Simulation summary

NaSbSe2 (space group C2/m) by r2SCAN (remark: doubtful) => hole mass (harmonic mean over directions) 0.900 m_e
CdCl2-type CdBr2 (space group R-3m), sheet, 1 layer by LDA => theoretical smallest direct gap 3.067 eV; vs expt.: bulk CdBr2 (R-3m): band gap = 4.5 eV
Y4AlFe3I4 (space group Cm) by SevenNet-0 (machine-learned potential) (remark: doubtful: it includes the strain energy of another functional's geometry) => energy of mixing from YAlI and YFeI in the P-3m1 structure -11.15 meV/atom
SnSi6 (space group C2/m) by r2SCAN => theoretical gap between filled and empty levels 0.000 eV
TaFeGe (space group P63mc), (11-20) surface, 6.1 Å film by HSEsol => theoretical band gap 0.0 eV
RhPdCu6 (space group P4/mmm), neutral Pd vacancy, 32-atom cell, from the pure elements by r2SCAN => defect formation energy 1.8 eV
Sn3Pt2S10 (space group P-3m1), neutral Sn interstitial, 45-atom cell, from the pure elements by HSE06+D3(BJ) (remark: doubtful: it includes the strain energy of another functional's geometry) => defect formation energy 1.1 eV
Ga3In3S2Te4 (space group Cm), 2D sheet, 3 layers thick by r2SCAN+D3(BJ) => hole mass (harmonic mean over directions) 1.649 m_e
MoTa6 (space group R-3), (10-10) facet, 10.5 Å thick layer by r2SCAN => work function 4.4 eV
InPdPtLa (space group P-6m2), (11-20) facet, 4.6 Å thick layer by HSE06 => density of states within about 0.2 eV of the Fermi level 0.378 states/eV per atom
LuCoH3 (space group Cmcm), (100) surface, 3.5 Å film by HSEsol => net moment 0.2 μB/atom
TaB2 (space group I4_1/amd), (100) facet, 4.8 Å thick layer by PBEsol => work function 5.2 eV; vs expt.: TaB2 (P6/mmm): work function = 4.09 eV (298 K)
MnRbO4 (space group Pnma), (001) facet, 11.4 Å thick layer by optPBE-vdW (remark: doubtful: it includes the strain energy of another functional's geometry) => surface energy 0.2 J/m2
CuZr4Mg (space group P4/mmm), (110) facet, 8.8 Å thick layer by PBEsol => surface energy 1.7 J/m2
half-Heusler BiPdYb, (110) facet, 11.7 Å thick layer by v2-sregTM => work function 3.9 eV
Sn3Ti2Se10 (space group P-1), iodine substituting for selenium (I_Se) (site 2 of 5), 1-in-20 replacement by r2SCAN+D3(BJ) => density of states within about 0.4 eV of the Fermi level 0.163 states/eV per atom